Relaxed structures from a DFT study of the ligand transfer F* + Al(CH3)3 → CH3* + AlF(CH3)2, which hands CH3 to a top Si atom (originally bonded to 3 O and 1 F) on α-cristobalite SiO2(101) with 4.9 F per nm²

They can include metastable forms and reference structures, such as a clean host or a free molecule. Learned potentials proposed many of the starting structures, and made any amorphous part.

A slab (AlC3F8H17O56Si32), relaxed in r2SCAN+rVV10 with the first 40 atoms held:
117
Lattice="12.8567 0 0 -2.0524 12.6918 0 0 0 25" pbc="T T F"
H 7.08 2.814 6
H 3.353 5.987 6
H -0.375 9.16 6
H 8.755 12.333 6
H 1.73 0.184 6.474
H 10.859 3.357 6.474
H 7.132 6.53 6.474
H 3.405 9.703 6.474
O 5.86 1.102 7.332
O 2.133 4.275 7.332
O 11.262 7.448 7.332
O 7.535 10.621 7.332
Si 6.589 2.542 7.355
Si 2.862 5.715 7.355
Si -0.866 8.888 7.355
Si 8.264 12.061 7.355
Si 2.254 0.295 7.843
O 9.267 0.518 7.774
Si 11.383 3.467 7.843
O 5.539 3.691 7.774
Si 7.656 6.64 7.843
O 1.812 6.864 7.774
Si 3.929 9.813 7.843
O 10.941 10.037 7.774
O 0 2.816 7.898
O 9.129 5.989 7.898
O 5.402 9.162 7.898
O 1.675 12.335 7.898
Si 5.232 0.017 8.345
O 2.383 1.84 8.29
Si 1.505 3.19 8.345
O 11.512 5.013 8.29
Si 10.634 6.363 8.345
O 7.785 8.186 8.29
Si 6.907 9.536 8.345
O 4.058 11.358 8.29
O 7.806 2.577 8.414
O 4.078 5.75 8.414
O 0.351 8.923 8.414
O 9.481 12.096 8.414
Si 9.103 1.718 8.844
Si 5.373 4.891 8.843
Si 1.65 8.064 8.846
Si 10.779 11.238 8.845
O 10.405 2.677 8.867
O 6.682 5.843 8.866
O 2.953 9.019 8.866
O -0.774 12.192 8.866
O 5.269 0.65 9.829
O 1.55 3.821 9.832
O 10.663 6.975 9.842
O 6.932 10.169 9.834
O 8.905 1.12 10.328
O 5.141 4.3 10.32
O 1.455 7.473 10.335
O 10.582 10.643 10.331
Si 4.734 0.364 11.325
O 0.288 2.086 11.302
Si 1.033 3.523 11.331
Si 10.147 6.695 11.342
O 5.699 8.407 11.304
Si 6.397 9.864 11.327
O 1.959 11.605 11.307
O 9.427 5.246 11.373
O 11.024 0.608 11.843
Si 9.533 1.223 11.813
O 3.682 1.496 11.762
O 7.261 3.784 11.768
Si 5.772 4.42 11.801
O -0.032 4.667 11.751
Si 2.085 7.611 11.819
O 9.089 7.832 11.767
Si -1.646 10.781 11.814
O 5.322 10.973 11.781
O 3.558 6.957 11.868
O -0.173 10.125 11.863
O 5.949 5.967 12.245
O -1.498 12.329 12.25
Si 12.524 0.978 12.285
O 9.649 2.778 12.264
Si 8.746 4.094 12.252
Si 5.069 7.309 12.299
O 2.219 9.16 12.254
Si 1.334 10.501 12.293
O 5.968 0.393 12.364
O 2.234 3.553 12.397
O 11.375 6.744 12.384
O 7.63 9.911 12.37
O 8.606 0.379 12.807
O 4.826 3.646 12.829
Si -0.184 5.882 12.799
O 1.12 6.82 12.837
Si 8.927 9.064 12.8
O 10.237 9.995 12.829
Si 5.194 12.218 12.811
Si 3.523 2.676 12.885
F 12.54 1.549 13.754
F 8.715 4.675 13.767
F 5.101 7.887 13.761
F 1.345 11.082 13.757
F -0.41 5.31 14.242
F 8.715 8.496 14.247
F 4.962 11.67 14.261
F 7.385 2.483 14.396
H 2.461 1.33 14.631
C 3.311 2.013 14.573
H 4.21 1.469 14.872
H 5.74 5.049 15.16
H 3.149 2.821 15.288
Al 7.907 3.708 15.433
H 10.267 2.789 15.77
C 6.535 4.998 15.91
H 6.943 6.007 16.022
C 9.551 3.336 16.391
H 10.047 4.25 16.729
H 6.056 4.751 16.862
H 9.377 2.726 17.282

A slab (AlC3F8H17O56Si32), relaxed in r2SCAN+rVV10 with the first 40 atoms held:
117
Lattice="12.8567 0 0 -2.0524 12.6918 0 0 0 25" pbc="T T F"
H 7.08 2.814 6
H 3.353 5.987 6
H -0.375 9.16 6
H 8.755 12.333 6
H 1.73 0.184 6.474
H 10.859 3.357 6.474
H 7.132 6.53 6.474
H 3.405 9.703 6.474
O 5.86 1.102 7.332
O 2.133 4.275 7.332
O 11.262 7.448 7.332
O 7.535 10.621 7.332
Si 6.589 2.542 7.355
Si 2.862 5.715 7.355
Si -0.866 8.888 7.355
Si 8.264 12.061 7.355
Si 2.254 0.295 7.843
O 9.267 0.518 7.774
Si 11.383 3.467 7.843
O 5.539 3.691 7.774
Si 7.656 6.64 7.843
O 1.812 6.864 7.774
Si 3.929 9.813 7.843
O 10.941 10.037 7.774
O 0 2.816 7.898
O 9.129 5.989 7.898
O 5.402 9.162 7.898
O 1.675 12.335 7.898
Si 5.232 0.017 8.345
O 2.383 1.84 8.29
Si 1.505 3.19 8.345
O 11.512 5.013 8.29
Si 10.634 6.363 8.345
O 7.785 8.186 8.29
Si 6.907 9.536 8.345
O 4.058 11.358 8.29
O 7.806 2.577 8.414
O 4.078 5.75 8.414
O 0.351 8.923 8.414
O 9.481 12.096 8.414
Si 9.103 1.719 8.841
Si 5.376 4.888 8.849
Si 1.65 8.065 8.846
Si 10.779 11.239 8.843
O 10.406 2.676 8.867
O 6.68 5.845 8.862
O 2.953 9.02 8.865
O -0.774 12.192 8.866
O 5.258 0.647 9.832
O 1.536 3.821 9.832
O 10.66 6.983 9.838
O 6.939 10.176 9.83
O 8.899 1.123 10.326
O 5.19 4.264 10.319
O 1.444 7.482 10.336
O 10.573 10.648 10.33
Si 4.682 0.405 11.321
O 0.196 2.133 11.297
Si 0.972 3.556 11.32
O 9.326 5.312 11.345
Si 10.095 6.74 11.326
O 5.582 8.501 11.293
Si 6.354 9.915 11.311
O 1.889 11.655 11.324
O 3.647 1.566 11.722
O -0.076 4.728 11.705
O 9.061 7.909 11.716
O 5.325 11.089 11.71
Si 9.5 1.273 11.816
Si 5.743 4.472 11.829
Si 2.042 7.644 11.831
Si -1.685 10.815 11.822
O 10.97 0.62 11.904
O 7.22 3.799 11.948
O 3.505 6.981 11.921
O -0.219 10.15 11.91
O 5.926 6.048 12.109
O 9.645 2.838 12.217
O 2.183 9.201 12.242
O -1.529 12.372 12.227
Si 12.481 1.011 12.295
Si 8.738 4.154 12.275
Si 5.027 7.36 12.289
Si 1.292 10.536 12.312
O 5.897 0.435 12.39
O 2.148 3.573 12.412
O 11.294 6.755 12.401
O 7.559 9.935 12.388
O 8.513 0.518 12.831
O 4.741 3.727 12.824
Si -0.241 5.915 12.785
O 1.042 6.88 12.837
Si 8.877 9.104 12.789
O 10.169 10.063 12.833
Si 5.15 12.277 12.79
Si 3.466 2.725 12.869
F 12.535 1.576 13.764
F 8.849 4.699 13.796
F 5.112 7.918 13.753
F 1.33 11.107 13.779
F -0.447 5.303 14.215
F 8.691 8.494 14.22
F 4.946 11.673 14.221
C 3.273 2.021 14.543
H 6.895 2.251 14.469
H 2.411 1.353 14.599
H 4.163 1.454 14.821
F 6.399 5.291 14.757
H 3.135 2.817 15.276
H 8.343 1.957 15.441
C 7.414 2.531 15.391
Al 7.659 4.464 15.491
H 6.788 2.175 16.216
H 8.828 6.498 16.476
C 8.771 5.439 16.742
H 9.793 5.05 16.763
H 8.395 5.386 17.767
